First-principles data

r2SCAN+SOC predicts that magnesium-site calcium (Ca(Mg)) in tetragonal Rh₆WMg in P4/mmm (1 in 4) has a ΔE_sub of 0.73 eV.

r2SCAN+SOC predicts that Ta substituting for Mo (site 2 of 2) in MoN in P63/mmc (1 in 16) (remark: doubtful: it includes the strain energy of another functional's geometry) has a ΔE_sub of -1.91 eV.

GGA-PBEsol predicts that Si substituting for Ga (site 1 of 2) in Sr2AgGa3 in Fmmm (1 in 18) has a ΔE_sub of -0.12 eV.

r2SCAN+D3(BJ) predicts that Re substituting for In (site 2 of 2) in epsilon-InSe in P-6m2 (1 in 16) (remark: doubtful) has a ΔE_sub of 4.04 eV.

HSE predicts that gallium-site indium (In(Ga)) (next to 1 As and 3 P) in hexagonal Ga₃P₂As in P6₃mc (1 in 24) (remark: doubtful: it includes the strain energy of another functional's geometry) has a ΔE_sub of 0.45 eV.

LDA gives aluminum-site zirconium (Zr(Al)) in chalcopyrite AlAgSe₂ (1 in 10) (remark: doubtful: it includes the strain energy of another functional's geometry) a ΔE_sub of 0.56 eV.

r²SCAN gives selenium-site chlorine (Cl(Se)) (site 1 of 3) in orthorhombic Cu₂MgSiSe₄ in Pmn2₁ (1 in 16) a ΔE_sub of 0.64 eV.

PET-MAD-S 1.6+D3(BJ) (machine-learned potential) gives aluminum-site lead (Pb(Al)) (site 3 of 3) in tetragonal Al₂InAg₃Se₆ in I4̄ (1 in 4) a ΔE_sub of 2.21 eV.

SevenNet-l3i5+D3(BJ) (machine-learned potential) gives antimony-site tellurium (Te(Sb)) (site 3 of 4) in triclinic In₆PAsSb₄ in P1 (1 in 8) a ΔE_sub of -0.43 eV.

r²SCAN predicts that platinum-site gallium (Ga(Pt)) (next to 5 Se and 1 Te) in monoclinic ordered TiPtSe₃.₅Te₀.₅ in Pm (1 in 4) (remark: doubtful: it includes the strain energy of another functional's geometry) has a ΔE_sub of 0.33 eV.

GGA-PBEsol predicts that strontium-site rubidium (Rb(Sr)) (6-fold site) in palmierite-type V₂Sr₃O₈ (1 in 12) has a ΔE_sub of 5.34 eV.

r²SCAN gives hafnium-site tungsten (W(Hf)) in tetragonal Ga₃Co₄Hf in P4/mmm (1 in 4) (remark: doubtful: two programs disagree under PBEsol) a ΔE_sub of 0.29 eV.